Calculated properties

- niobium trialuminide (space group I4/mmm), point defect Hf_{Nb}, chemical potentials bounded by the elemental phases or spontaneous vacancy formation, competing compounds not considered: PBEsol on r2SCAN geometries (remark: not checked against measurements) solution energy of Hf under Nb-rich conditions, relative to bulk Hf 0.27 eV, solution energy of Hf under Al-rich conditions, relative to bulk Hf -1.43 eV
- β-Si3N4(0001) with 6.0 F and 6.0 NH per nm², band of the antisymmetric Si-N stretch of NH bonded to two Si (mixed with the bend of NH bonded to two Si; Si-F stretch of F bonded to Si; 9 modes per cell), in-plane cell area of 1.5 nm²: PBEsol (remark: not checked against measurements; rough, from few k-points) infrared intensity per cell, sum of the two in-plane polarizations 3000 km/mol
- Si2N2O on Si(001), Si atom (bonded to 1 O at 1.60 Å, 2 N at 1.72 to 1.76 Å and 1 Si at 2.59 Å; 1.4 Å from the defect's centre; 1.6 Å into the amorphous Si2N2O from the interface) at an O vacancy (charge 0; 2.8 Å into the amorphous Si2N2O from the interface) in a stack: r2SCAN ΔSCF on HSE06 geometries (remark: atoms' shifts narrowly missed their lab check; one small model of the interface; the frozen core made Si's shifts 12% too large in test molecules; includes this model's interface dipole) Si 2p CLS vs. the average BE inside defect-free Si 2.45 eV
- Al vacancy near the Si₃N₄/polar-Al₀.₂₅Ga₀.₇₅N interfaces, IF 1, metal-face (0001) Al₀.₂₅Ga₀.₇₅N against Si₃N₄, depth 5.8 Å in Al₀.₂₅Ga₀.₇₅N, NN: 4 N: HSE06 (remark: one site in one model; not converged with the cell's size; this method missed its lab check) (-2/-3) charge transition level above the VBM of Al₀.₂₅Ga₀.₇₅N 2.16 eV, CTL (-2/-3) depth below the Al₀.₂₅Ga₀.₇₅N CBM 1.57 eV, E(-2/-3) − E_V, with E_V of amorphous Si₃N₄ 1.33 eV, (-2/-3) charge transition level below the CBM of amorphous Si₃N₄ 3.12 eV
- amorphous InGaO_x (In/Ga = 1/5), O atom (bonded to 2 In and 2 Ga at 1.83 to 2.36 Å), defect-free quenched configuration #3: r2SCAN with semicore states (remark: such values missed their lab check; a learned potential made the glass) electric quadrupole coupling constant C_Q of the O-17 nucleus -3.71 MHz
- gaseous MoO(OH)BrCl2: ωB97X-D3(BJ) dipole moment 2.20 D
- Mn_4 cluster on the bare (0001) surface of θ-TaN with Ta as the outermost layer, most favorable lying-down configuration: PBEsol d_min(Mn-Mn) in the cluster 2.31 angstrom, d_min(Ta_surf) 2.51 angstrom, total Bader charge of the cluster -0.50 e, net spin magnetisation of the cluster by Hirshfeld partitioning 0.4 Bohr magnetons, cluster adhesion energy referenced to the unrelaxed gas-phase cluster in its supported shape (positive means bound) 11.64 eV
- wurtzite GaN (space group P63mc), interstitial Cl, charge +1: r2SCAN Cl–N distance to the 2nd nearest N atom 2.37 angstrom, Cl–N stretching force constant for the 2nd nearest N atom 4.0 eV/Å²
- oxygen vacancy in amorphous In–Ga–Zn–O (In:Ga:Zn = 2:1:2): DD-PBE0 + transition-state theory with r2SCAN prefactors (remark: a learned potential made the glass; not checked against measurements) standard deviation over samples of E_a for defect diffusion, charge state +2, T from 100 to 400 °C 0.10 eV
- interstitial S in the subsurface of Si-terminated NbSi₂(101̄2), 1.0 S/nm², most stable site at a depth of 2.15–4.3 Å: rev-vdW-DF2 (remark: metastable, as a structure with a displaced host atom lies over 1 eV lower) vertical position of S above the clean surface's outermost atoms -4.48 angstrom, closest sulfur–silicon contact distance 2.26 angstrom, closest sulfur–niobium contact distance 2.62 angstrom, Bader net atomic charge Q(S) -1.57 e
- fluorinated monoclinic HfO₂(1̄11) surface with 18.3 F atoms per nm², one impact of a neutral 50 eV Ar atom, at normal incidence, aiming point 0.1 Å from the highest-lying atom (F), impact line 0.08 Å from F 1.8 Å higher than the top and 0.69 Å from Hf at the top, slab temperature 0 K, depths taken below the host's highest atom, negative above it: r2SCAN molecular dynamics (remark: one trajectory, not a mean) kinetic energy (KE) of the substrate atoms at a simulation time of 63.2 fs 32.36 eV, kinetic energy (KE) of the substrate atoms at a simulation time of 104.9 fs 9.32 eV, kinetic energy (KE) of the substrate atoms at a simulation time of 145.1 fs 9.09 eV, kinetic energy (KE) of the substrate atoms at a simulation time of 187.1 fs 7.84 eV, kinetic energy (KE) of the substrate atoms at a simulation time of 229.1 fs 7.73 eV, kinetic energy (KE) of the substrate atoms at a simulation time of 523.1 fs 4.19 eV
- silicon carbide (space group P6₃mc), Ge_Si at the Si core of the basal-plane 90° Shockley partial dislocation, 4H polytype, Burgers vector 1/3⟨1-100⟩, line along ⟨11-20⟩, glide plane (0001), core structure: glide set, with the double-period reconstruction, one defect per 12.3 Å of line: HSE06 on r2SCAN geometries (remark: not checked against measurements) equilibrium charge state q at the dislocation core for E_F = E_VBM + E_g/2 0.00 e, thermodynamically stable defect charge state in bulk, midgap Fermi level 0.00 e
- gaseous SiBr4, name: silicon tetrabromide: G0W0@ωB97X-D3(BJ)//ωB97X-D3(BJ) (remark: not checked against measurements) electron binding energy of occupied level 6, numbered downward from the highest with degenerate levels taken together 24.7 eV, electron binding energy of occupied level 7, numbered downward from the highest with degenerate levels taken together 25.8 eV
- diamond-cubic germanium (space group Fd3̄m), point defect Cd_{Ge}, at the measured lattice, charge -1, spin 1/2, about Cs symmetry, nucleus: Ge with 4 Ge at 2.44 to 2.46 Å, 6.25 Å from the atom with the most spin, mean of 2 alike: HSE06 (remark: probably depends on the cell's size; sensitive to the k-mesh; the isotropic part lacks core polarization) germanium-73 hyperfine tensor eigenvalue closest to zero -1.26 MHz, ⁷³Ge principal hyperfine coupling constant of intermediate magnitude -1.43 MHz, largest-magnitude principal value of the ⁷³Ge hyperfine tensor -6.92 MHz
- (101)-oriented alpha-cristobalite SiO₂ with 4.9 Q3 Si-OH surface sites per nm², band of the rock of CH3 bonded to Si (the highest in wavenumber of 3 such; 3 modes per cell) at the reacting site before the step O-SiMe3* + AlMe3 → O-AlMe2* + SiMe4 (earlier: SiMe3(NMe2) binds at O-H and loses NMe2 as HNMe2), in-plane cell area of 1.6 nm²: r2SCAN+rVV10 assigned motion's contribution to the vibrational band 68 %
- Hf-doped GaN (P63mc, 1.39% of Ga sites substituted, 6.1×10²⁰ cm⁻³), periodic dopants in charge state q = 0, undoped lattice parameters from r2SCAN, w/o SOC: TASK on r2SCAN geometries (remark: not checked against measurements) folding-corrected band slope dE/dk at the Fermi surface relative to the undoped band's 0.99, unfolded spectral weight at the Fermi wave vector k_F 98 %, Hf character of the band at the Fermi surface 0.6 %, projected weight of the undoped band on the atom to be replaced, at the Fermi surface 0.5 %